* K2Ac2Zr3O10 in I4/mmm, #139: r2SCAN energy above the ground-state hull 0.0 meV per atom, atomization energy per atom 6.59 eV/atom, calculated density 6.06 g/cc, formation energy E_f calculated with spin–orbit coupling (SOC) -3.400 eV/atom
* Sc2Si3 in Fdd2, #43: r2SCAN ħω_p 2.94 eV, square root of the mean-square Fermi velocity 4.12 ×10⁵ m/s, ρ·λ 25.3 ×10⁻¹⁶ Ω m², min. plasma freq. 2.45 eV, maximum Drude plasma frequency 3.23 eV, ρ × λ (best axis) 21.8 ×10⁻¹⁶ Ω m²